At the DFT-LDA level, wurtzite AlN with 27.1% Sc on the cation sublattice ((0001) thin film under -1% biaxial strain, one quasirandom Al₃₅Sc₁₃N₄₈ supercell) (remark: not checked against measurements) shows an a-axis lattice parameter of 3.179 Å and a c-axis lattice constant of 5.006 Å.
According to r²SCAN+rVV10, 1-octanethiol adsorbed on clean Mo(110) (lateral cell area: 1.54 nm²) has a shortest sulfur–molybdenum distance, from the molecule to the surface of 2.42 Å and a Bader net charge of the adsorbate of -0.33 e.
According to ωB97M-V//ωB97X-D3(BJ), the gas-phase dissociative electron attachment e⁻ + HfEt(NMe2) → HfEt + NMe2⁻ (remark: not checked against measurements; the spin-orbit correction may lower a closed shell slightly too much) has a thermochemical reaction threshold ΔE(0 K) of 3.47 eV.
At the LAK level, Ir₂Si (Pnma) (r2SCAN-relaxed structure, b < a < c) shows an average Fermi velocity of 3.77 ×10⁵ m/s.
At the PBE0-D3(BJ) level, the gas-phase reaction GaH2(NHtBu) → GaH2 + NHtBu shows an initial-state Ga-N bond length for the ligand that is lost of 1.809 Å, a total WMBO to the leaving ligand of 1.13, a relaxed force constant of the bond that breaks of 374 N/m, a Bader fragment charge of the leaving ligand before dissociation of -0.52 e and an unrelaxed electronic dissociation energy of 372 kJ/mol.
According to HSE, interstitial oxygen (Oᵢ) in cubic gallium antimonide has a d_min(O–Ga), q = 0 of 1.82 Å.
At the GGA-PBEsol level, adsorbed atomic Cl on the (111) surface of silver (Ag) (Fm3̄m) (surface: vicinal (332) (unreconstructed), step: B (close-packed, triangular microfacet), terrace width: 13.2 Å, coverage: 1 Cl/8.6 Å of step, site: mid-terrace fcc hollow, coordination: 3 Ag_terrace) shows a height relative to the unrelaxed terrace of 1.91 Å and a minimum Cl-Ag distance of 2.57 Å.
At the GGA-PBEsol level, polar orthorhombic (Pca21) ZrO2 with Sc on 12.5% of the cation sites and Ta on 12.5% of the cation sites (stress-free, one quasi-random Zr24Sc4Ta4O64 cell, lowest unconstrained path found for polarization reversal in 32 formula units) (remark: not checked against measurements; the saddle is unconfirmed) shows a polarisation switching barrier of 38.2 meV per formula unit.
According to PBEsol on r²SCAN+rVV10 geometries, a SrHfO₃-based perovskite alloy with 1 Ga on the Hf sublattice and 1 F on the O sublattice per 8 formula units (most favorable arrangement found, cell and ions relaxed, space group P1, referred to pseudo-cubic axes a ≤ b ≤ c) (remark: not checked against measurements) has a mean Born dynamical charge of gallium in the a direction of 3.86 e, a mean Ga BEC along b of 3.90 e, a site-averaged BEC of Ga along c of 3.23 e, a mean Born dynamical charge of oxygen in the a direction of -2.70 e, a mean O BEC along b of -2.70 e and a site-averaged BEC of O along c of -2.59 e.
At the PBEsol ΔSCF on r²SCAN+rVV10 geometries level, a C atom (bonded to 3 H and B; C-B 1.62 Å; one of 2 alike) of intact adsorbed BMe3 on amorphous Al2O3 with 7.2 OH per nm² (coverage 0.90 per nm²) (remark: not checked against measurements; one small patch, and a learned potential made the glass; the surface is metastable, as it has a lower form) shows a core-level C 1s binding-energy shift (relative to C bonded to 3 H and B in gaseous BMe3) of -1.66 eV.
According to PBE0-D3(BJ), gaseous ZnH(OMe) has a Zn-H bond distance, center to ligand of 1.495 Å, a Zn-O bond distance, center to ligand of 1.759 Å, an intrinsic atomic orbital charge on the central Zn of 1.20 e and a net atomic charge of the central zinc atom by Bader partitioning of 0.94 e.
According to a collision-limit estimate on ωB97M-V//PBE0-D3(BJ), the gas-phase reaction In(OSiMe3)3 → In(OSiMe3)2 + OSiMe3 (remark: not checked against measurements) has a log10 of the upper-bound first-order rate constant (s⁻¹) in the high-pressure limit at 200 °C of -20.0, a log10 of the upper-bound first-order rate constant (s⁻¹) in the high-pressure limit at 300 °C of -12.8 and a log10 of the upper-bound first-order rate constant (s⁻¹) in the high-pressure limit at 400 °C of -7.8.
At the ωB97M-V//ωB97X-D3(BJ) level, gaseous RhH2Cl (name: chlorodihydridorhodium) (remark: a species has a lower, rearranged form) shows a Rh 4d contribution to the orbital from which the electron is removed in vertical ionisation of 64 %, a Cl 3p contribution to the orbital from which the electron is removed in vertical ionisation of 35 % and an rms radius of the orbital vacated by ionization without geometry relaxation of 1.5 Å.
At the ωB97M-V//ωB97X-D3(BJ) level, the gas-phase dissociation MoO2Cl2(NMe3) → MoOCl2(NMe3) + O (remark: not checked against measurements; a ground state's spin is unsure) shows a bond dissociation energy D_0 of 5.25 eV.
At the r²SCAN+rVV10 level, vacancy-compensated Mn-doped Pca2₁ HfO₂, Mn on 9.38% of cation sites and vacancies on 4.69% of O sites (stress-free, one Hf₂₉Mn₃O₆₁ SQS, monodomain, 1 = long axis, 3 = polarization direction with fluorite as the nonpolar reference) (remark: not checked against measurements; the polar phase is strongly distorted) shows a piezoelectric stress constant e33 of 0.73 C m⁻², a piezoelectric stress constant e31 of 1.33 C m⁻², a piezoelectric stress constant e32 of -0.12 C m⁻², a piezoelectric stress constant e15 of 0.12 C m⁻² and a piezoelectric stress constant e24 of 0.88 C m⁻².
According to PBE0-D3(BJ)//ωB97X-D3(BJ), the Al(SH)⁻ + Cl dissociation channel of electron attachment to an isolated AlCl(SH) molecule (remark: not checked against measurements) has a thermochemical reaction threshold ΔE(0 K) of 2.99 eV.
At the GGA-PBEsol level, anatase TiO2 with 1 Er for Ti and 1 Ta for Ti in 8 formula units (lowest arrangement found, stress-free, space group P1, the ideal anatase cell's axes a ≤ b) (remark: not checked against measurements) shows a cell length a of 3.787 Å, a b of 3.840 Å, a c lattice parameter of 10.038 Å, a volume per formula unit of 36.49 Å³ and a maximum lattice angle deviation from 90° of 0.3 °.
According to rev-vdW-DF2, Ru(cyclo[CCHCHCHCH])Cp adsorbed on Ru(10-11) has a shortest Ru_ads–Ru_surf distance of 2.52 Å, a closest C(ads)–Ru(surf) contact of 2.09 Å, a longest Ru–C bond in the adsorbed species of 2.29 Å and a r_max(C–C), adsorbate-internal bonds of 1.49 Å.
At the B2GP-PLYP-D3(BJ)//ωB97X-D3(BJ) level, the gas-phase dissociative ionization e⁻ + Mo(NtBu)2H → Mo(NtBu)H + NtBu⁺ (rearranged) + 2 e⁻ (remark: not checked against measurements; the double hybrid and the other functionals disagree) shows a thermochemical reaction threshold ΔE(0 K) of 11.40 eV.
According to ωB97M-V//ωB97X-D3(BJ), gaseous Mo(CO)2(N2) (name: dicarbonyl(dinitrogen)molybdenum) has an IE_v of 7.54 eV.
At the r²SCAN-D4//ωB97X-D3(BJ) level, gaseous TaH4 (name: tantalum tetrahydride) (remark: not checked against measurements) shows an IE_v of 7.90 eV, an IE_ad of 7.88 eV, an electron affinity (vertical) of 1.25 eV, an adiabatic electron affinity Eea of 1.37 eV and a VDE (anion) of 1.50 eV.
At the transition-state theory with Eckart tunneling on ωB97M-V//ωB97X-D3(BJ) level, the gas-phase abstraction reaction of ScCl₃ with CH₃ to give ScCl₂ and CH₃Cl (remark: not checked against measurements; in ωB97M-V at 300 °C it's limited by the products' separation, so only an upper bound) shows a log10 rate constant (cm3 molecule-1 s-1, 100 °C, high-P limit) of -28.0, a log10 rate constant (cm3 molecule-1 s-1, 200 °C, high-P limit) of -24.2, a log10 rate constant (cm3 molecule-1 s-1, 300 °C, high-P limit) of -21.8 and a log10 rate constant (cm3 molecule-1 s-1, 400 °C, high-P limit) of -20.2.
At the RPBE on r²SCAN+rVV10 geometries level, one K atom on free-standing graphene with a divacancy whose 4 rim atoms are alternately substituted by N and O (remark: not checked against measurements; the top is a crossing of two electronic states) shows an Eb for penetration through the sheet, from the landing site of 3.99 eV.
According to PW6B95-D3(BJ)//ωB97X-D3(BJ), the gas-phase abstraction reaction of TaI₅ with SiCl₃ to give TaI₄ and SiCl₃I (remark: the same calculation in ωB97M-V missed its lab check on transition metals' reaction enthalpies; strong spin-orbit coupling is left out) has a molar reaction enthalpy ΔrH at T = 298 K of -111.4 kJ/mol.